1. YTi2 in R-3m, on the lattice of YSc2: r2SCAN meta-GGA (remark: doubtful) bare c-axis plasma frequency ωp,c 1.589 eV
2. V2In in I4/mmm, no. 139: r²SCAN+D3(BJ) (remark: doubtful) bare c-axis plasma frequency ωp,c 2.191 eV, product of resistivity and electron mean free path along the c direction 46.87 10⁻¹⁶ Ω m²
3. Zr2NbIn in P4/mmm, no. 123: DFT (PBEsol) (remark: doubtful) bare c-axis plasma frequency ωp,c 3.072 eV, product of resistivity and electron mean free path along the c direction 20.10 10⁻¹⁶ Ω m²
4. Sc2TeSe in R-3m, no. 166: DFT (PBEsol) bare c-axis plasma frequency ωp,c 1.914 eV, orientation-averaged ρλ product 20.74 10⁻¹⁶ Ω m², resistivity–mean free path product in the basal plane 16.16 10⁻¹⁶ Ω m², product of resistivity and electron mean free path along the c direction 47.75 10⁻¹⁶ Ω m², ΔE relative to P63/mmc 65.98 meV per atom, Poisson's ratio from the Hill-averaged bulk and shear moduli 0.296
5. RhPdZnAl in P4mm, no. 99: r2SCAN meta-GGA (remark: doubtful) bare c-axis plasma frequency ωp,c 4.691 eV
6. WPtAu in I4mm, no. 107: r²SCAN+rVV10 (remark: doubtful) bare c-axis plasma frequency ωp,c 5.007 eV
7. Rh5Al in P4/mmm, no. 123: r2SCAN meta-GGA (remark: doubtful) bare c-axis plasma frequency ωp,c 5.071 eV
8. SrAu2Ga in R-3m, no. 166: DFT (PBEsol) (remark: doubtful: two programs disagree under PBEsol) bare c-axis plasma frequency ωp,c 3.089 eV, product of resistivity and electron mean free path along the c direction 39.47 10⁻¹⁶ Ω m²
9. Ti3In2Al in P4/mmm, no. 123, keeping the Sc3In2Al lattice: DFT (PBEsol) (remark: doubtful) bare c-axis plasma frequency ωp,c 2.112 eV
10. BaYSb in P4/nmm, no. 129, keeping the BaCaSb lattice: DFT (PBEsol) (remark: doubtful) bare c-axis plasma frequency ωp,c 2.285 eV
11. SrAgPd2Ga in I-4m2, no. 119: DFT (PBEsol) (remark: doubtful) bare c-axis plasma frequency ωp,c 2.494 eV, product of resistivity and electron mean free path along the c direction 40.47 10⁻¹⁶ Ω m²
12. CoCu2In in P4/mmm, no. 123, keeping the PdCu2In lattice: r2SCAN meta-GGA bare c-axis plasma frequency ωp,c 6.288 eV, orientation-averaged ρλ product 11.21 10⁻¹⁶ Ω m², resistivity–mean free path product in the basal plane 11.08 10⁻¹⁶ Ω m², product of resistivity and electron mean free path along the c direction 11.48 10⁻¹⁶ Ω m²